Computed values

r2SCAN+rVV10 predicts that Fe1 Ta1 Ti2 [P4/mmm] has an energy of formation of -0.07 eV/atom.